DFT results

YNi2Te3 (P2_1/m) was studied in r2SCAN, where its main component Vzz of the EFG tensor at Y equals -4.39 ×10²¹ V/m² and its quadrupole asymmetry parameter for yttrium equals 0.68. Within r2SCAN+rVV10, La3AlSe6 (Cmc2_1) is found to have a main component Vzz of the EFG tensor at Al of 0.69 ×10²¹ V/m², a quadrupole asymmetry parameter for aluminum of 0.66, a magnitude of the Al quadrupole coupling constant of 2.43 MHz and an Al NQR frequency ν_NQR (highest line) of 0.680 MHz. PbOs(PO4)2 (C2/m) was studied in r2SCAN, where its main component Vzz of the EFG tensor at Pb equals -19.9 ×10²¹ V/m², its quadrupole asymmetry parameter for lead equals 0.45, its main component Vzz of the EFG tensor at P equals -3.14 ×10²¹ V/m² and its quadrupole asymmetry parameter for phosphorus equals 0.19. Within r2SCAN+rVV10, AgGaI4 (I-4) is found to have a main component Vzz of the EFG tensor at I of 52.9 ×10²¹ V/m², a quadrupole asymmetry parameter for iodine of 0.59, a magnitude of the I quadrupole coupling constant of 880 MHz and an I NQR frequency ν_NQR (highest line) of 249 MHz. CsCeSnS4 (P2_1/m) was studied in r2SCAN+rVV10, where its main component Vzz of the EFG tensor at Cs equals 4.84 ×10²¹ V/m², its quadrupole asymmetry parameter for cesium equals 0.39, its magnitude of the Cs quadrupole coupling constant equals 0.402 MHz, its Cs NQR frequency ν_NQR (highest line) equals 0.085 MHz, its main component Vzz of the EFG tensor at Sn equals -5.31 ×10²¹ V/m² and its quadrupole asymmetry parameter for tin equals 0.82. Within r2SCAN, Ru2Ir3Zn (P4/mmm) is found to have a main component Vzz of the EFG tensor at Ru of -3.05 ×10²¹ V/m², a quadrupole asymmetry parameter for ruthenium of 0.00, a magnitude of the Ru quadrupole coupling constant of 33.9 MHz, a Ru NQR frequency ν_NQR (highest line) of 10.2 MHz, a main component Vzz of the EFG tensor at Zn of -3.41 ×10²¹ V/m² and a quadrupole asymmetry parameter for zinc of 0.00. Within r2SCAN+rVV10, NaTlPb2Br6 (R3) is found to have a main component Vzz of the EFG tensor at Na of 0.094 ×10²¹ V/m², a quadrupole asymmetry parameter for sodium of 0.00, a magnitude of the Na quadrupole coupling constant of 0.235 MHz, a Na NQR frequency ν_NQR (highest line) of 0.118 MHz, a main component Vzz of the EFG tensor at Tl of 5.54 ×10²¹ V/m² and a quadrupole asymmetry parameter for thallium of 0.00. Within r2SCAN, LaIrZn2 (R3m) is found to have a main component Vzz of the EFG tensor at La of -11.2 ×10²¹ V/m², a quadrupole asymmetry parameter for lanthanum of 0.00, a magnitude of the La quadrupole coupling constant of 55.8 MHz and a La NQR frequency ν_NQR (highest line) of 12.0 MHz. Within r2SCAN+U+rVV10, TlAgFe2I8 (C2/m) is found to have a main component Vzz of the EFG tensor at Tl of -8.14 ×10²¹ V/m², a quadrupole asymmetry parameter for thallium of 0.31, a main component Vzz of the EFG tensor at Ag of -1.85 ×10²¹ V/m², a quadrupole asymmetry parameter for silver of 0.86, a main component Vzz of the EFG tensor at Fe of -2.32 ×10²¹ V/m² and a quadrupole asymmetry parameter for iron of 0.03. TlCuPaSe3 (Cmcm) was studied in r2SCAN+rVV10, where its main component Vzz of the EFG tensor at Tl equals 3.31 ×10²¹ V/m², its quadrupole asymmetry parameter for thallium equals 0.02, its main component Vzz of the EFG tensor at Cu equals 0.33 ×10²¹ V/m², its quadrupole asymmetry parameter for copper equals 0.70, its magnitude of the Cu quadrupole coupling constant equals 1.77 MHz and its Cu NQR frequency ν_NQR (highest line) equals 0.956 MHz. MgFeGa4 (Pmma) was studied in r2SCAN, where its main component Vzz of the EFG tensor at Mg equals -1.39 ×10²¹ V/m², its quadrupole asymmetry parameter for magnesium equals 0.40, its magnitude of the Mg quadrupole coupling constant equals 6.71 MHz, its Mg NQR frequency ν_NQR (highest line) equals 1.95 MHz, its main component Vzz of the EFG tensor at Fe equals 4.15 ×10²¹ V/m² and its quadrupole asymmetry parameter for iron equals 0.46. Ti2Rh3Pd3 (Pmmm) was studied in r2SCAN, where its main component Vzz of the EFG tensor at Ti equals 0.46 ×10²¹ V/m², its quadrupole asymmetry parameter for titanium equals 0.77, its magnitude of the Ti quadrupole coupling constant equals 2.76 MHz and its Ti NQR frequency ν_NQR (highest line) equals 0.554 MHz. Cs2PbO3 (Cmcm) was studied in r2SCAN, where its main component Vzz of the EFG tensor at Cs equals -5.93 ×10²¹ V/m², its quadrupole asymmetry parameter for cesium equals 0.29, its magnitude of the Cs quadrupole coupling constant equals 0.492 MHz, its Cs NQR frequency ν_NQR (highest line) equals 0.104 MHz, its main component Vzz of the EFG tensor at Pb equals -15.8 ×10²¹ V/m² and its quadrupole asymmetry parameter for lead equals 0.73. Cs2Mn(SeO4)2·6H2O (P2_1/c) was studied in r2SCAN+U, where its main component Vzz of the EFG tensor at Cs equals 3.32 ×10²¹ V/m², its quadrupole asymmetry parameter for cesium equals 0.46, its magnitude of the Cs quadrupole coupling constant equals 0.276 MHz, its Cs NQR frequency ν_NQR (highest line) equals 0.058 MHz, its main component Vzz of the EFG tensor at Mn equals -2.39 ×10²¹ V/m² and its quadrupole asymmetry parameter for manganese equals 0.54. Within r2SCAN, Zr2CuAl8 (P4/mmm) is found to have a main component Vzz of the EFG tensor at Zr of -0.88 ×10²¹ V/m², a quadrupole asymmetry parameter for zirconium of 0.00, a magnitude of the Zr quadrupole coupling constant of 3.76 MHz, a Zr NQR frequency ν_NQR (highest line) of 1.13 MHz, a main component Vzz of the EFG tensor at Cu of 2.78 ×10²¹ V/m² and a quadrupole asymmetry parameter for copper of 0.00. UCuPO (P4/nmm) was studied in r2SCAN, where its main component Vzz of the EFG tensor at Cu equals 0.52 ×10²¹ V/m², its quadrupole asymmetry parameter for copper equals 0.00, its magnitude of the Cu quadrupole coupling constant equals 2.75 MHz, its Cu NQR frequency ν_NQR (highest line) equals 1.38 MHz, its main component Vzz of the EFG tensor at P equals 0.122 ×10²¹ V/m² and its quadrupole asymmetry parameter for phosphorus equals 0.00. Within r2SCAN, Pd8Sn2As (P4/mmm) is found to have a main component Vzz of the EFG tensor at Sn of -0.77 ×10²¹ V/m², a quadrupole asymmetry parameter for tin of 0.00, a main component Vzz of the EFG tensor at As of 0.90 ×10²¹ V/m², a quadrupole asymmetry parameter for arsenic of 0.00, a magnitude of the As quadrupole coupling constant of 6.73 MHz and an As NQR frequency ν_NQR (highest line) of 3.37 MHz. Within r2SCAN, Y2Mg3Cu4 (C2/m) is found to have a main component Vzz of the EFG tensor at Y of 2.53 ×10²¹ V/m² and a quadrupole asymmetry parameter for yttrium of 0.92. Within r2SCAN, BaAuSn2Ge (I4mm) is found to have a main component Vzz of the EFG tensor at Ge of -5.06 ×10²¹ V/m², a quadrupole asymmetry parameter for germanium of 0.00, a magnitude of the Ge quadrupole coupling constant of 24.0 MHz and a Ge NQR frequency ν_NQR (highest line) of 4.00 MHz. Within r2SCAN, NaAsTeO6 (P-31c) is found to have a main component Vzz of the EFG tensor at Na of -0.46 ×10²¹ V/m², a quadrupole asymmetry parameter for sodium of 0.00, a magnitude of the Na quadrupole coupling constant of 1.17 MHz, a Na NQR frequency ν_NQR (highest line) of 0.585 MHz, a main component Vzz of the EFG tensor at As of 1.52 ×10²¹ V/m² and a quadrupole asymmetry parameter for arsenic of 0.00. Ca2AgIn3 (Pmm2) was studied in r2SCAN, where its main component Vzz of the EFG tensor at Ag equals 13.7 ×10²¹ V/m² and its quadrupole asymmetry parameter for silver equals 0.05. Within r2SCAN, Ni2B (P-1) is found to have a main component Vzz of the EFG tensor at B of 0.17 ×10²¹ V/m², a quadrupole asymmetry parameter for boron of 0.90, a magnitude of the B quadrupole coupling constant of 0.162 MHz and a B NQR frequency ν_NQR (highest line) of 0.092 MHz. LiGeBr3 (R3c) was studied in r2SCAN+rVV10, where its main component Vzz of the EFG tensor at Li equals 0.023 ×10²¹ V/m², its quadrupole asymmetry parameter for lithium equals 0.00, its magnitude of the Li quadrupole coupling constant equals 0.022 MHz, its Li NQR frequency ν_NQR (highest line) equals 0.011 MHz, its main component Vzz of the EFG tensor at Ge equals -4.52 ×10²¹ V/m² and its quadrupole asymmetry parameter for germanium equals 0.00. Within r2SCAN, NaSnVO5 (C2/c) is found to have a main component Vzz of the EFG tensor at V of -2.23 ×10²¹ V/m², a quadrupole asymmetry parameter for vanadium of 0.83, a magnitude of the V quadrupole coupling constant of 2.80 MHz and a V NQR frequency ν_NQR (highest line) of 0.557 MHz.